Calculated properties

monoclinic hafnium(IV) oxide (P2_1/c), complex of titanium at the hafnium position and an oxygen vacancy defect, charge 0, spin 1, on the O site with 3 Hf at a mean 2.08 Å, about C1 symmetry, nucleus: O with 4 Hf at 2.12 to 2.32 Å, 4.33 Å from the atom with the most spin / r2SCAN on HSE06 geometries / ¹⁷O CQ -1.04 MHz / Voronoi atomic spin population ρ 0.057 electrons
α-aluminum(III) oxide, aluminum vacancy defect, charge +1, spin 1, about C1 symmetry, nucleus: O with 4 Al at 1.86 to 1.99 Å, 2.3 Å from the atom with the most spin / r2SCAN on HSE06 geometries (remark: the state is in doubt) / ¹⁷O CQ 2.93 MHz / Voronoi atomic spin population ρ 0.128 electrons
α-quartz silicon(IV) oxide, complex of tin at the silicon position and an oxygen vacancy defect, charge -1, spin 1/2, about C1 symmetry, nucleus: O with 2 Si at 1.60 to 1.64 Å, 3.5 Å from the atom with the most spin / r2SCAN on HSE06 geometries / ¹⁷O CQ -5.18 MHz / Voronoi atomic spin population ρ 0.013 electrons
monoclinic zirconium(IV) oxide (P2_1/c), iron at the zirconium position, charge +1, spin 5/2, about C1 symmetry, nucleus: O with 1 Fe at 2.07 Å and 3 Zr at 2.11 to 2.24 Å, 2.07 Å from the atom with the most spin / r2SCAN on HSE06 geometries / ¹⁷O CQ -1.89 MHz / Voronoi atomic spin population ρ 0.122 electrons